- Y2IrSi2 (space group C2/m), (010) surface, 8.3 Å film: HISS (remark: doubtful: it includes the strain energy of another functional's geometry) surface energy 1.84 J/m2
- (100)-oriented MnPdLaGe$_2$ surface (space group #119), 4.2 Å film: HISS (remark: doubtful: it includes the strain energy of another functional's geometry) surface energy 1.42 J/m2
- BaSnO$_3$ (barium stannate) (space group #15), (010) surface, 10.4 Å film: PBEsol surface energy 0.91 J/m2
- (110)-oriented Rb$_2$TeSe$_2$ surface (space group #36), 6.3 Å film: MS0 (remark: doubtful: it includes the strain energy of another functional's geometry) surface energy 0.17 J/m2